DFT results

Compound  Symmetry  System  Method  Remark  Electron affinity [eV]  expt.
trigonal B1 Ga1 P2(11-20)  P3m1  7.0 Å thick  r2SCAN  -  4.15  -
orthorhombic Ca2 O4 Pt1(100)  Pbam  14.3 Å thick  r2SCAN  -  3.59  -
Ba2SrFeO6  I4/m  (100) surface, 5.9 Å film  PBEsol  -  3.90  -
tetragonal Al1 N1(110)  P4_2/mnm  13.1 Å thick  r2SCAN  -  3.05  Al1 N1 (phase not stated): electron affinity = 1.9 eV (clean surface, approximate)
rhombohedral C1 Cd1 N2(10-10)  R-3m  6.1 Å thick  HISS  -  4.20  -
Cs2CuAuCl2Br4  I4/mmm  (100) surface, 7.5 Å film  HSE06  -  4.73  -
hexagonal Au3 Ba1 Bi3(0001)  P6_3/m  7.2 Å thick  WC  -  3.48  -
hexagonal Fr1 Sc1 Se2(11-20)  P6_3/mmc  8.0 Å thick  r2SCAN  -  2.07  -
MgLu2TiO6  P21/c  (010) surface, 11.1 Å film  r2SCAN  -  2.86  -
monoclinic Hf2 Se8 Ti1 Zr1  P2/m  atomically thin sheet, 2-layer  r2SCAN  -  5.35  -
rhombohedral K1 Rh1 Se2(11-20)  R3m  5.7 Å thick  r2SCAN+D3(BJ)  -  3.48  -
monoclinic Cd1 Mg1 Te5 Zn3(010)  Cm  4.4 Å thick  HISS+SOC  -  2.79  -
monoclinic Bi1 Os1 Se1(010)  P2_1/c  12.8 Å thick  r2SCAN  -  4.43  -
trigonal Ba2 F6 Ni1(10-10)  P-3m1  9.9 Å thick  HSE12s  -  0.75  -
InGaSSe  Pmn21  (100) surface, 11.7 Å film  LDA  -  4.74  -
monoclinic As1 Sc3 Te3(010)  P2_1/m  7.9 Å thick  HSE06  doubtful: this k-mesh is coarse for a metal  4.27  -
S2 Se4 Sn2 Zr1  -  atomically thin sheet  r2SCAN  doubtful  5.62  -
TlCrVI6  P312  (11-20) surface, 10.6 Å film  PBEsol  -  5.03  -
Ca2AuBi  Fm-3m  (110) surface, 5.3 Å film  r2SCAN  -  2.95  -
O1 Sb1 Se1  -  sulfur substitutional on antimony (S_Sb) in a sheet, 1 out of 10  HSE06  doubtful: the cell isn't fully relaxed  4.18  -
orthorhombic Ag2 Ge1 S4 Si1(110)  Pmn2_1  10.3 Å thick  LAK  -  3.28  -
S4 Sn1 Zr1  -  neutral tin on the zirconium site (Sn_Zr) in a sheet, 36-atom simulation cell  HSE12s  -  5.37  -
MgAc2O4  I4/mmm  (100) surface, 9.8 Å film  LDA  -  2.04  -
Sb4SeTe5  -  sheet  HSE06@PBE  -  4.08  -